Simulation summary

* amorphous SiO2 surface with an OH density of 4.1 nm⁻², reaction [C4H9O3P]H* + HfCp(NMe2)3 → [C4H9O3P]Hf(C5H5)(NMe2)2* + HNMe2 (HfCp(NMe2)3 = (cyclopentadienyl)tris(dimethylamido)hafnium) at a full inhibitor layer of butylphosphonic acid (bound by BuPO3H2 + OH* → PC4H10O3* + H2O; 3.4 per nm²), A = 1.45 nm² per cell: rev-vdW-DF2//r2SCAN+rVV10 (remark: not checked against measurements; one patch of a glass that a learned potential made; the slab has a lower form; the top may be a constrained point on the way into the layer) transition-state energy (relative to the separated reactants) -0.20 eV
* organosilicate glass (SiCOH) with two methyl groups to three Si (modelled as Si27C18O45H54), reaction Si-O + H2S → Si-SH + H-O of one molecule with one Si-O bond, mean over 3 typical bonds: PBE0-D3(BJ) on r2SCAN+rVV10 geometries (remark: barely checked against measurements; the glass is a bond-switching model; probably about 0.2 eV too low, to judge by coupled cluster on molecules) transition-state energy (relative to the free gas and the empty glass) 1.89 eV, activation barrier (from the molecule's lowest state beside the bond) 2.16 eV
* clean Mo(110) surface, reaction Ru(EtCp)2 → C14H17Ru* + H* (by C-H scission; Ru(EtCp)2 = bis(ethylcyclopentadienyl)ruthenium) at a full inhibitor layer of acetic acid (bound by AcOH → C2H3O* + O* + ½ H2; 3.9 per nm²), less one molecule per cell,, A = 1.54 nm² per cell: rev-vdW-DF2//r2SCAN+rVV10 (remark: not checked against measurements) transition-state energy (relative to the separated reactants) 0.03 eV, activation barrier (from the adsorbed state) 1.07 eV, shift of the transition-state energy by the inhibitor (inhibited less uninhibited surface, each at its best site) 2.73 eV, reaction energy (from the separated reactants to the adsorbed products) -0.16 eV
* hydroxylated m-ZrO2(-111) surface (4.5 bridging OH/nm²), reaction O-H* + HfCl4 → O-HfCl3* + HCl at a full inhibitor layer of bis(dimethylamino)dimethylsilane (bound by SiMe2(NMe2)2 + H* → SiC4H12N* + C2H7N; 2.3 per nm²), A = 1.33 nm² per cell: r2SCAN+rVV10 (remark: not checked against measurements; a higher saddle may lie on the way; from a constrained structure, not a true saddle; the reference layer relaxed to a lower form; the true top may be higher) transition-state energy (relative to the separated reactants) 2.21 eV, activation barrier (from the adsorbed state) 2.57 eV, shift of the transition-state energy by the inhibitor (inhibited less uninhibited surface, each at its best site) 4.57 eV
* clean Ru(0001) surface, reaction HfCp(NMe2)3 → Hf(C5H5)(NMe2)2* + NMe2* (HfCp(NMe2)3 = (cyclopentadienyl)tris(dimethylamido)hafnium) at a full inhibitor layer of butylphosphonic acid (bound by BuPO3H2 → PC4H10O3* + ½ H2; 5.7 per nm²), less one molecule per cell,, A = 1.57 nm² per cell: rev-vdW-DF2//r2SCAN+rVV10 (remark: not checked against measurements; a surface atom is drawn up, over an unknown barrier; from a constrained structure, not a true saddle; its electronic state is in doubt; the reference layer relaxed to a lower form) transition-state energy (relative to the separated reactants) 7.46 eV, activation barrier (from the adsorbed state) 8.02 eV, shift of the transition-state energy by the inhibitor (inhibited less uninhibited surface, each at its best site) 9.23 eV
* clean W(110) surface, reaction MoCl5 → MoCl4* + Cl* at a full inhibitor layer of butyl(dimethylamino)dimethylsilane (bound by SiMe2(nBu)(NMe2) → SiC8H20N* + ½ H2; 2.0 per nm²), less one molecule per cell,, A = 1.48 nm² per cell: r2SCAN+rVV10 (remark: not checked against measurements; from a constrained structure, not a true saddle) transition-state energy (relative to the separated reactants) -6.39 eV, activation barrier (from the adsorbed state) 0.32 eV, shift of the transition-state energy by the inhibitor (inhibited less uninhibited surface, each at its best site) 0.37 eV
* amorphous HfO2 surface with an OH density of 6.7 nm⁻², reaction [C4H9O3P]H* + MoO2Cl2 → [C4H9O3P]MoO2Cl* + HCl at a full inhibitor layer of butylphosphonic acid (bound by BuPO3H2 + OH* → PC4H10O3* + H2O; 3.3 per nm²), A = 1.19 nm² per cell: rev-vdW-DF2//r2SCAN+rVV10 (remark: not checked against measurements; an unconfirmed saddle; one patch of a glass that a learned potential made) transition-state energy (relative to the separated reactants) 0.27 eV, activation barrier (from the adsorbed state) 0.78 eV
* amorphous Al2O3 surface with an OH density of 7.2 nm⁻², reaction O-H* + Ru(tmm)(CO)3 → O-Ru(CO)3(tmm·H)* (Ru(tmm)(CO)3 = tricarbonyl(trimethylenemethane)ruthenium) at a full inhibitor layer of acetylacetone (enol) (bound by Hacac + OH* → C5H7O2* + H2O; 3.6 per nm²), A = 1.11 nm² per cell: optB88-vdW//r2SCAN+rVV10 (remark: not checked against measurements; a higher saddle may lie on the way; a surface atom is drawn up, over an unknown barrier; an unconfirmed saddle; one patch of a glass that a learned potential made; the slab has a lower form) transition-state energy (relative to the separated reactants) 1.74 eV, activation barrier (from the adsorbed state) 2.47 eV, shift of the transition-state energy by the inhibitor (inhibited less uninhibited surface, each at its best site) 1.35 eV
* clean Co(0001) surface, reaction CoCp2 → C10H9Co* + H* (by C-H scission; CoCp2 = bis(cyclopentadienyl)cobalt) at a full inhibitor layer of (dimethylamino)trimethylsilane (bound by SiMe3(NMe2) → SiC5H14N* + ½ H2; 2.0 per nm²), less one molecule per cell,, A = 1.47 nm² per cell: r2SCAN+rVV10 (remark: not checked against measurements; its electronic state is in doubt) transition-state energy (relative to the separated reactants) -0.76 eV, activation barrier (from the adsorbed state) 0.37 eV, shift of the transition-state energy by the inhibitor (inhibited less uninhibited surface, each at its best site) 0.24 eV, reaction energy (from the separated reactants to the adsorbed products) -1.69 eV
* a-Si3N4 slab terminated by NH2 (4.3 nm⁻²) and NH (4.3 nm⁻²), reaction [C5HF6O2]* + HfCp(NMe2)3 → NMe2* + [C5HF6O2]Hf(C5H5)(NMe2)2 (HfCp(NMe2)3 = (cyclopentadienyl)tris(dimethylamido)hafnium) at a full inhibitor layer of hexafluoroacetylacetone (enol) (bound by Hhfac + NH2* → C5HO2F6* + NH3; 1.7 per nm²), less one molecule per cell,, A = 1.16 nm² per cell: rev-vdW-DF2//r2SCAN+rVV10 (remark: not checked against measurements; a higher saddle may lie on the way; from a constrained structure, not a true saddle; its edge-sharing tetrahedra may be unusually reactive; one patch of a glass that a learned potential made; other bonds change too; the slab has a lower form) transition-state energy (relative to the separated reactants) 1.40 eV, activation barrier (from the adsorbed state) 2.36 eV
* clean Cu(111) surface, reaction Si(nBu)(OH)3 → Si(nBu)(OH)2* + OH* (Si(nBu)(OH)3 = butyltrihydroxysilane), A = 0.88 nm² per cell: r2SCAN+rVV10 (remark: this method missed its lab check on barriers) transition-state energy (relative to the separated reactants) 0.16 eV
* bare TiN(100) slab, reaction [C6H6N]* + MoOCl4 → Cl* + [C6H6N]MoOCl3 at a full inhibitor layer of aniline (bound by aniline → C6H6N* + ½ H2; 4.5 per nm²), A = 1.78 nm² per cell: optB88-vdW//r2SCAN+rVV10 (remark: not checked against measurements; an unconfirmed saddle; other bonds change too) transition-state energy (relative to the separated reactants) -0.40 eV
* SiBCN glass (H atomic fraction 8%, model stoichiometry Si28B24N54C8H10), reaction B-C + HF → B-F + H-C of one molecule with one B-C bond, for one 1.55 Å bond between the attacked B (bound to 2 N, 1 C) and the leaving C (bound to 3 B, 1 Si, at 93°, 99° and 105° to the bond), selected for a low-energy transition state: r2SCAN+rVV10 (remark: barely checked against measurements; the glass is a bond-switching model; this glass's gap and easiest reactions may be those of defects; probably about 0.2 eV too low, to judge by coupled cluster on molecules) transition-state energy (relative to the free gas and the empty glass) 1.00 eV, activation barrier (from the molecule's lowest state beside the bond) 1.88 eV
* Si42C10O64 model of amorphous silicon oxycarbide containing 9 at.% carbon and no hydrogen, reaction Si-C + HF → Si-F + H-C of one molecule with one Si-C bond, single site chosen for low TS energy, bond length: 2.05 Å, attacked Si coordination: 2 O + 2 C, leaving C coordination: 4 Si, angles to the bond at that C: 100°, 101°, 113°: r2SCAN on r2SCAN+rVV10 geometries (remark: barely checked against measurements; the glass is a bond-switching model; probably about 0.2 eV too low, to judge by coupled cluster on molecules) transition-state energy (relative to the free gas and the empty glass) 1.00 eV, activation barrier (from the molecule's lowest state beside the bond) 1.30 eV
* native copper oxide modeled as Cu2O(100) with 5.6 bridging OH nm⁻², reaction O-H* + HfCl4 → O-HfCl3* + HCl at a full inhibitor layer of (dimethylamino)trimethylsilane (bound by SiMe3(NMe2) + H* → SiC3H9* + C2H7N; 2.8 per nm²), A = 1.43 nm² per cell: optB88-vdW//r2SCAN+rVV10 (remark: not checked against measurements; from a constrained structure, not a true saddle; the products lie above the transition state) transition-state energy (relative to the separated reactants) 0.93 eV, shift of the transition-state energy by the inhibitor (inhibited less uninhibited surface, each at its best site) 1.61 eV
* amorphous TiO2 surface with an OH density of 4.1 nm⁻², reaction Ru(tmm)(CO)3 → Ru(tmm)(CO)2* + CO (Ru(tmm)(CO)3 = tricarbonyl(trimethylenemethane)ruthenium) at a full inhibitor layer of acetylacetone (enol) (bound by Hacac + OH* → C5H7O2* + H2O; 2.0 per nm²), less one molecule per cell,, A = 1.46 nm² per cell: r2SCAN+rVV10 (remark: not checked against measurements; from a constrained structure, not a true saddle; one patch of a glass that a learned potential made) transition-state energy (relative to the separated reactants) 1.14 eV, activation barrier (from the adsorbed state) 1.93 eV, shift of the transition-state energy by the inhibitor (inhibited less uninhibited surface, each at its best site) 0.16 eV
* amorphous Ta2O5 surface with an OH density of 4.7 nm⁻², reaction MoCl5 → MoCl4* + Cl* at a full inhibitor layer of acetylacetone (enol) (bound by Hacac + OH* → C5H7O2* + H2O; 3.1 per nm²), A = 1.27 nm² per cell: optB88-vdW//r2SCAN+rVV10 (remark: not checked against measurements; from a constrained structure, not a true saddle; one patch of a glass that a learned potential made; other bonds change too; the slab has a lower form) transition-state energy (relative to the separated reactants) -0.55 eV, activation barrier (from the adsorbed state) 0.63 eV
* hydrogenated a-C containing 36 atom % H (C96H54 supercell), reaction C=C + H2O → C(OH)-CH of one molecule with one C=C bond, at one 1.34 Å bond picked for a low transition state, with the attacked C bonded to 3 C, and the double bond's other C to 1 H and 2 C at angles of 116° and 128° to the bond: rev-vdW-DF2 on r2SCAN+rVV10 geometries (remark: barely checked against measurements; the glass is a bond-switching model; probably about 0.2 eV too low, to judge by coupled cluster on molecules) transition-state energy (relative to the free gas and the empty glass) 1.41 eV, activation barrier (from the molecule's lowest state beside the bond) 1.69 eV
* H/Si(100)-(2×1) at one H per dimer atom, reaction [C4H9O3P]H* + Hf(NMe2)4 → [C4H9O3P]Hf(NMe2)3* + HNMe2 (Hf(NMe2)4 = tetrakis(dimethylamido)hafnium) at a full inhibitor layer of butylphosphonic acid (bound by BuPO3H2 + H* → PC4H10O3* + H2; 5.1 per nm²), less one molecule per cell,, A = 1.18 nm² per cell: rev-vdW-DF2//r2SCAN+rVV10 (remark: not checked against measurements) transition-state energy (relative to the separated reactants) 0.91 eV, activation barrier (from the adsorbed state) 1.52 eV, reaction energy (from the separated reactants to the adsorbed products) 0.29 eV, reaction energy (from the separated reactants to the separated products) -0.31 eV
* phosphosilicate glass (PSG) with P:Si = 1:8 (Si32P4O74 model), reaction Si-O + NH3 → Si-NH2 + H-O of one molecule with one Si-O bond, on average for 3 bonds taken as representative: r2SCAN+rVV10 (remark: barely checked against measurements; the glass is a bond-switching model; probably about 0.2 eV too low, to judge by coupled cluster on molecules; at some sites the attacked bond doesn't fully break; at some sites a higher saddle may lie on the way) transition-state energy (relative to the free gas and the empty glass) 1.87 eV, activation barrier (from the molecule's lowest state beside the bond) 2.18 eV
* non-crystalline SiC hydrogenated to 42 at.% H (cell formula Si40C44H60), reaction Si-Si + NH3 → Si-NH2 + H-Si of one molecule with one Si-Si bond, for one 2.21 Å bond taken as typical, with Si (coordinated to 3 C and 1 Si, at 88°, 100° and 115° to the bond) displaced from the attacked Si (coordinated to 1 H, 2 C and 1 Si): r2SCAN+rVV10 (remark: barely checked against measurements; the glass is a bond-switching model; other bonds change too; probably about 0.2 eV too low, to judge by coupled cluster on molecules; the attacked bond doesn't fully break) transition-state energy (relative to the free gas and the empty glass) 2.88 eV, activation barrier (from the molecule's lowest state beside the bond) 2.97 eV